First-principles data

La4CaN4 (space group I4/m, No. 87); r2SCAN; electron count per formula unit in the interstitial region 0.31
AuCu6Pd (space group P-6m2, No. 187); r2SCAN; interband contribution to ε2 at 3 eV 8.6; interband contribution to ε2 at 5 eV 5.2